First-principles data

compound  symmetry  system  method  remark  cell volume per atom [A^3/atom]
Ta2CoNi3  R-3m  -  r²SCAN  -  12.5
GdGa3O6  R3  +2.4% uniaxial strain along [0001]  GGA-PBEsol  -  10.9
AlGa2P3  I-4m2, no. 119  biaxially strained by +1% in the (001) plane  PET-OMat-S (machine-learned potential)  -  21.1
WSnCu6Se4S4  Imm2, no. 44  biaxially strained by +1.6% in the (010) plane  r²SCAN  -  21.5
ZnZr5  P-62m, no. 189  -  r²SCAN+SOC  -  21.8
Sn3HgPb2Se6  C2/m, no. 12  uniaxial strain ε = -3% along [010]  r²SCAN  -  27.8
Zn4NiLu  P-6m2, no. 187  -  DFT-LDA  -  14.4
RhNiMg4  Cmmm, no. 65  biaxially strained by -2% in the (010) plane  GGA-PBEsol  -  16.3
Bi2Zn2MgCaN6  P1, no. 1  -  r²SCAN+D3(BJ)-ATM  -  14.8
CoTiGe  P-62m, no. 189  -  BEEF-vdW  doubtful  13.8
Ca3CdO4  Pm-3m  -  r²SCAN+D3(BJ)  -  13.4
AgSnGaF6  P312  -1% biaxial strain in the (11-20) plane  r²SCAN  -  15.1
wurtzite BeSe  P6_3mc, no. 186  -  PET-OMAD-S (machine-learned potential)  -  16.9
PdRb2F5  P4/mmm, no. 123  -  DFT-LDA  -  17.4
SnGaV4C2  P-6m2, no. 187  -  HSE  -  12.3
AlRu2Sc2  Immm, no. 71  -  GGA-PBEsol  -  17.2